We ran DFT-r2SCAN on Fe2CoSi (Immm) and found that its mean interband ε2 from 800 to 2500 nm is 25.

When Sc2ZrNi3Al3 (Amm2) is calculated with DFT-r2SCAN, the mean interband ε2 from 800 to 2500 nm is 27.

When Y4SnSbTe2 (P2/m) is calculated with r2SCAN+rVV10, the mean interband ε2 from 800 to 2500 nm is 4.4.

We ran DFT-r2SCAN on CaHfPd6 (P4/mmm) and found that its mean interband ε2 from 800 to 2500 nm is 15.

When Y2InBi (Cmcm) is calculated with r2SCAN+rVV10, the mean interband ε2 from 800 to 2500 nm is 15.

We ran DFT-r2SCAN on La2Cu3InAl4 (P-4m2) and found that its mean interband ε2 from 800 to 2500 nm is 27.

When Ca2Sc4Bi3O2 (I4/mmm) is calculated with DFT-r2SCAN, the mean interband ε2 from 800 to 2500 nm is 13.

When Fe2CoAuN (P4/mmm) is calculated with DFT-r2SCAN, the mean interband ε2 from 800 to 2500 nm is 25.

When ordered ScGe0.5Si0.5 (P21/m) is calculated with DFT-r2SCAN, the mean interband ε2 from 800 to 2500 nm is 20.

We ran r2SCAN+rVV10 on Ba2NiP2 (C2/m) and found that its mean interband ε2 from 800 to 2500 nm is 12.

We ran DFT-r2SCAN on La2ScSnO (P4/mmm) and found that its mean interband ε2 from 800 to 2500 nm is 35.

We ran DFT-r2SCAN on BaCu2As2 (P4/nmm) and found that its mean interband ε2 from 800 to 2500 nm is 17.

We ran DFT-r2SCAN on Cu2ZnAl (Pmm2) and found that its mean interband ε2 from 800 to 2500 nm is 22.

When CaPd8Cu4 (I4/mmm) is calculated with DFT-r2SCAN, the mean interband ε2 from 800 to 2500 nm is 37.

When Y2Au3Al6 (P-62m) is calculated with DFT-r2SCAN, the mean interband ε2 from 800 to 2500 nm is 37.

We ran DFT-r2SCAN on ordered HfIn0.5Al0.5 (P4/mmm) and found that its mean interband ε2 from 800 to 2500 nm is 29.

We ran DFT-r2SCAN on Cu2Si2As3P (C2) and found that its mean interband ε2 from 800 to 2500 nm is 16.

We ran DFT-r2SCAN on SrAgGe (Imm2) and found that its mean interband ε2 from 800 to 2500 nm is 10.

We ran DFT-r2SCAN on CaPd15Bi4 (P4/mmm) and found that its mean interband ε2 from 800 to 2500 nm is 40.

We ran DFT-r2SCAN on Hf2TiAlC (P4/mmm) and found that its mean interband ε2 from 800 to 2500 nm is 20.

When Hf2ZrIrAu2Al3 (Amm2) is calculated with DFT-r2SCAN, the mean interband ε2 from 800 to 2500 nm is 30.

When La2NiPdC (P4/mmm) is calculated with DFT-r2SCAN, the mean interband ε2 from 800 to 2500 nm is 20.

When FeNi2Pt (I-4m2) is calculated with DFT-r2SCAN, the mean interband ε2 from 800 to 2500 nm is 36.

We ran DFT-r2SCAN on FePt6Ag (P4/mmm) and found that its mean interband ε2 from 800 to 2500 nm is 64.